Computed values

BN (F-43m), interstitial H next to interstitial H, charge +1, spin 1/2, about C3v symmetry, nucleus: N with 4 B at 1.56 to 1.61 Å and 1 H at 1.68 Å, 1.68 Å from the atom with the most spin, mean of 3 alike
functional: r²SCAN on HSE06 geometries
remark: this charge is never the stable one; in a test radical the isotropic part was over 25% off the all-electron value
¹⁴N isotropic hyperfine coupling constant: 16.2 MHz
¹⁴N anisotropic hyperfine constant b (A∥ = a + 2b): 4.12 MHz

wurtzite AlN (P63mc), Mg on Al's site next to Zn on Al's site, charge -1, spin 1/2, about Cs symmetry, nucleus: N with 3 Al at 1.85 to 1.86 Å and 1 Mg at 2.07 Å, 3.15 Å from the atom with the most spin
functional: r²SCAN on HSE06 geometries
remark: in a test radical the isotropic part was over 25% off the all-electron value
¹⁴N isotropic hyperfine coupling constant: 5.19 MHz
¹⁴N anisotropic hyperfine constant b (A∥ = a + 2b): 3.58 MHz

wurtzite gallium nitride (No. 186), Fe substituting for Ga complexed with Sn substituting for Ga, charge 0, spin 2, about Cs symmetry, nucleus: N with 2 Ga at 1.92 Å, 1 Sn at 2.00 Å and 1 Fe at 2.10 Å, 2.1 Å from the atom with the most spin
functional: DD-PBE0 on HSE06 geometries
¹⁴N isotropic hyperfine coupling constant: 4.41 MHz
¹⁴N anisotropic hyperfine constant b (A∥ = a + 2b): 0.62 MHz
C_Q(¹⁴N): -1.63 MHz
Voronoi spin population of the atom: 0.053 electrons

β-Si3N4 (P63/m), Hg on Si's site, charge -1, spin 1/2, about Cs symmetry, nucleus: N with 2 Si at 1.65 to 1.66 Å and 1 Hg at 2.07 Å, 3.39 Å from the atom with the most spin, mean of 2 alike
functional: PBEsol on HSE06 geometries
¹⁴N isotropic hyperfine coupling constant: 1.90 MHz
¹⁴N anisotropic hyperfine constant b (A∥ = a + 2b): 4.10 MHz
C_Q(¹⁴N): -1.31 MHz
Voronoi spin population of the atom: 0.079 electrons